DFT results

crystal	system	theory	remark	result
In-Zn-O in the amorphous phase (In:Zn at. ratio 1:1)	O atom (bonded to 1 In and 2 Zn; 3.06 Å from the defect) at an O vacancy holding one H (charge -1; as H on metal; the missing O was bonded to 1 In and 3 Zn; nearest metals Zn at 1.8 Å, Zn at 2.1 Å, In at 2.2 Å, Zn at 2.4 Å and Zn at 3.3 Å)	HSE06 on r2SCAN geometries	such values missed their lab check; a learned potential made the glass; it may ionize in a larger cell; metals trap two of the electrons, and in HSE06 such forms are almost never as stable as charge +1	NQCC C_Q for ¹⁷O 4.99 MHz
In-Zn-O in the amorphous phase (In:Zn at. ratio 1:3)	O atom (bonded to 2 In and 2 Zn at 1.91 to 2.33 Å), defect-free, quenched sample 3	HSE06 on r2SCAN geometries	such values missed their lab check; a learned potential made the glass	NQCC C_Q for ¹⁷O -2.81 MHz
In-Zn-O in the amorphous phase (In:Zn at. ratio 5:1)	O atom (bonded to 4 In; 2.79 Å from the defect) at interstitial H (charge -1; as H on metal; nearest metals In at 1.9 Å, In at 2.0 Å, In at 2.2 Å, In at 3.2 Å and Zn at 3.3 Å)	r²SCAN	such values missed their lab check; a learned potential made the glass; usually not the lowest form at this charge	NQCC C_Q for ¹⁷O 2.16 MHz; asymmetry parameter η of the electric field gradient tensor 0.64
In-Ga-Zn oxide (amorphous, 2:2:1 metal atomic ratio)	O atom (bonded to 2 In, 1 Ga and 1 Zn at 1.96 to 2.19 Å), defect-free, quenched sample 5	r2SCAN with semicore states	such values missed their lab check; a learned potential made the glass	NQCC C_Q for ¹⁷O 4.61 MHz
In-Ga-Zn oxide (amorphous, 1:2:1 metal atomic ratio)	O atom (bonded to 1 Ga and 3 Zn; 3.99 Å from the defect) at an O vacancy (charge 0; the missing O was bonded to 1 In and 2 Ga; nearest metals Ga at 1.4 Å, In at 1.7 Å, Ga at 2.9 Å, Zn at 3.3 Å and Ga at 3.4 Å)	r²SCAN	such values missed their lab check; a learned potential made the glass	NQCC C_Q for ¹⁷O -3.70 MHz; asymmetry parameter η of the electric field gradient tensor 0.37
InGaZnO4 quenched into the amorphous state at 3 K ps⁻¹	O atom (bonded to 1 In, 1 Ga and 2 Zn; 2.77 Å from the defect) at an O vacancy (charge +2; the missing O was bonded to 3 In and 1 Zn; nearest metals In at 2.2 Å, In at 2.3 Å, In at 2.6 Å, Zn at 2.7 Å and Ga at 3.1 Å)	r²SCAN	such values missed their lab check; a learned potential made the glass	NQCC C_Q for ¹⁷O 2.31 MHz; asymmetry parameter η of the electric field gradient tensor 0.70
amorphous In-Ga-Zn oxide (In:Ga:Zn = 4:1:1)	O atom (bonded to 1 In, 1 Ga and 2 Zn; 2.64 Å from the defect) at an O vacancy (charge +2; the missing O was bonded to 3 In and 1 Ga; nearest metals In at 2.2 Å, Ga at 2.2 Å, In at 2.4 Å, In at 2.7 Å and Zn at 3.0 Å)	HSE06 on r2SCAN geometries	such values missed their lab check; a learned potential made the glass; includes a lasting rearrangement of the glass	NQCC C_Q for ¹⁷O 3.92 MHz
In-Ga-Zn oxide (amorphous, 4:2:3 metal atomic ratio)	O atom (bonded to 1 In, 1 Ga and 1 Zn; 3.19 Å from the defect) at an O vacancy (charge 0; the missing O was bonded to 3 In and 1 Zn; nearest metals In at 1.9 Å, In at 2.2 Å, Zn at 2.3 Å, In at 2.3 Å and Zn at 3.2 Å)	HSE06 on r2SCAN geometries	such values missed their lab check; a learned potential made the glass; it may ionize in a larger cell	NQCC C_Q for ¹⁷O 5.41 MHz
amorphous Ga-Zn oxide (Ga:Zn = 1:1)	O atom (of a hydroxyl; neighbours Ga at 1.90 Å (which has 3 O), Ga at 2.02 Å (5 O); H at 0.976 Å; 0.98 Å from the defect) at an O vacancy holding two H (charge +2; as one H on metal and a hydroxyl; the missing O was bonded to 2 Ga and 2 Zn; nearest metals Ga at 1.8 Å, Zn at 2.6 Å, Zn at 2.9 Å, Ga at 3.0 Å and Zn at 3.1 Å)	HSE06 on r2SCAN geometries	such values missed their lab check; a learned potential made the glass	NQCC C_Q for ¹⁷O 7.29 MHz; asymmetry parameter η of the electric field gradient tensor 0.65
In-Ga-Zn oxide (amorphous, 5:1:3 metal atomic ratio)	O atom (neighbours Ga at 1.84 Å (which has 4 O), Zn at 1.94 Å (4 O), In at 2.08 Å (5 O); 3.46 Å from the defect) at an O vacancy (charge +2; the missing O was bonded to 3 In and 1 Zn; nearest metals Zn at 2.1 Å, In at 2.5 Å, In at 2.8 Å, In at 2.9 Å and Zn at 3.2 Å)	LAK on r2SCAN geometries	such values missed their lab check; a learned potential made the glass; includes a lasting rearrangement of the glass	NQCC C_Q for ¹⁷O 3.03 MHz; asymmetry parameter η of the electric field gradient tensor 0.16
In-Ga-O in the amorphous phase (In:Ga at. ratio 1:2)	O atom (bonded to 3 Ga at 1.83 to 1.95 Å), defect-free, quenched sample 2	r2SCAN with semicore states	such values missed their lab check; a learned potential made the glass	NQCC C_Q for ¹⁷O 6.11 MHz
In-Ga-Zn oxide (amorphous, 3:1:2 metal atomic ratio)	O atom (bonded to 1 In, 1 Ga and 2 Zn; 2.77 Å from the defect) at an O vacancy holding one H (charge +1; as H on metal; the missing O was bonded to 1 In and 3 Zn; nearest metals Zn at 2.0 Å, In at 2.1 Å, Zn at 2.4 Å, Zn at 2.5 Å and Zn at 3.4 Å)	LAK on r2SCAN geometries	such values missed their lab check; a learned potential made the glass	NQCC C_Q for ¹⁷O 2.49 MHz